DFT results

| Formula | Space group | Functional | Calculated bandgap energy [eV] |
|---|---|---|---|
| Ba2GaVO6 | Fm-3m | mBEEF | 1.83 |